Task: estimate the r2SCAN+rVV10 result for La8SbP3Te4 (space group R-3m).
Answer: ε_1 at 633 nm 7.5 and ε_2 at 633 nm 2.3

Task: estimate the r2SCAN+rVV10 result for monoclinic Se4Y3 (space group C2/m, No. 12).
Answer: ε_1 at 633 nm 3.6 and ε_2 at 633 nm 0.75

Q: What does r2SCAN give for tetragonal Nb2RhTi (space group P4mm, No. 99)?
A: The ε_1 at 633 nm is -9.1 and the ε_2 at 633 nm is 26.

Task: estimate the r2SCAN result for Mg8IrBi2 (space group C2/m).
Answer: ε_1 at 633 nm 2.5 and ε_2 at 633 nm 27

Task: estimate the r2SCAN result for tetragonal MoZr3 (space group P4/mmm, No. 123).
Answer: ε_1 at 633 nm -3.5 and ε_2 at 633 nm 19

Task: estimate the r2SCAN result for LaRh2Bi (space group Pnma).
Answer: ε_1 at 633 nm -3.8 and ε_2 at 633 nm 15

Task: estimate the r2SCAN+rVV10 result for tetragonal BiCaMg (space group I4/mmm, No. 139).
Answer: ε_1 at 633 nm 13 and ε_2 at 633 nm 15

Q: What does r2SCAN give for Hf6IrGa2 (space group P-62m)?
A: The ε_1 at 633 nm is 2.9 and the ε_2 at 633 nm is 17.

Task: estimate the r2SCAN result for Sc4Mg3Ni (space group P4/mmm).
Answer: ε_1 at 633 nm -4.8 and ε_2 at 633 nm 12

Q: What does r2SCAN give for orthorhombic ordered Ta0.5Nb0.5Au (space group Cmm2, No. 35)?
A: The ε_1 at 633 nm is -2.5 and the ε_2 at 633 nm is 22.

Q: What does r2SCAN give for Ti3Ni3Pt2 (space group Pmmm)?
A: The ε_1 at 633 nm is 2.7 and the ε_2 at 633 nm is 32.

Task: estimate the r2SCAN result for rhombohedral Al2Ca2Cu15 (space group R-3m, No. 166).
Answer: ε_1 at 633 nm -12 and ε_2 at 633 nm 10

Q: What does r2SCAN give for hexagonal AgGa3Pd5 (space group P6_3/mcm, No. 193)?
A: The ε_1 at 633 nm is -6.7 and the ε_2 at 633 nm is 12.

Q: What does r2SCAN give for Nb6GaSb (space group Pm-3)?
A: The ε_1 at 633 nm is 1.2 and the ε_2 at 633 nm is 26.

Task: estimate the r2SCAN result for rhombohedral C5Ti4W (space group R-3m, No. 166).
Answer: ε_1 at 633 nm 6.6 and ε_2 at 633 nm 12

Q: What does r2SCAN+rVV10 give for Sr2Rh3AuBi4 (space group P-4m2)?
A: The ε_1 at 633 nm is -3.7 and the ε_2 at 633 nm is 12.

Q: What does r2SCAN give for orthorhombic Mg5Pt6Sb (space group Immm, No. 71)?
A: The ε_1 at 633 nm is -4.4 and the ε_2 at 633 nm is 15.

Q: What does r2SCAN give for tetragonal Nb6RhZn (space group I4/mmm, No. 139)?
A: The ε_1 at 633 nm is -5.0 and the ε_2 at 633 nm is 31.

Q: What does r2SCAN give for orthorhombic Cr5Ir (space group Cmmm, No. 65)?
A: The ε_1 at 633 nm is 3.2 and the ε_2 at 633 nm is 25.

Task: estimate the r2SCAN+rVV10 result for orthorhombic Ag2InSiTe4 (space group Fmm2, No. 42).
Answer: ε_1 at 633 nm 7.6 and ε_2 at 633 nm 3.8

Task: estimate the r2SCAN result for Tb2Ti3Si4 (space group P41212).
Answer: ε_1 at 633 nm 5.0 and ε_2 at 633 nm 17

Q: What does r2SCAN give for hexagonal MnSc2Zn3 (space group P6_3/mmc, No. 194)?
A: The ε_1 at 633 nm is -6.8 and the ε_2 at 633 nm is 15.

Q: What does r2SCAN give for ScZr2Pd3 (space group P4/mmm)?
A: The ε_1 at 633 nm is -9.3 and the ε_2 at 633 nm is 7.7.

Task: estimate the r2SCAN result for hexagonal Sn3Sr2Zn6 (space group P-62m, No. 189).
Answer: ε_1 at 633 nm 14 and ε_2 at 633 nm 22